[r²SCAN ΔSCF] InGaZnO4 (amorphous, low density, 5.24 g/cm³), O atom (of a hydroxyl; neighbours Zn at 2.01 Å (which has 4 O), Zn at 2.06 Å (5 O), In at 2.45 Å (6 O); H at 0.975 Å; 0.98 Å from the defect) at interstitial H (charge -1; as a hydroxyl; nearest metals Ga at 2.4 Å, Zn at 2.5 Å, Zn at 2.5 Å, In at 2.6 Å and In at 3.1 Å) (remark: a learned potential made the glass; metals trap two of the electrons, and in HSE06 such forms are almost never as stable as charge +1; includes a lasting rearrangement of the glass; without the cell's charged background, about 0.2 eV higher per unit of positive charge): core-level O 1s binding-energy shift (relative to its element's mean in the defect-free film) = 0.57 eV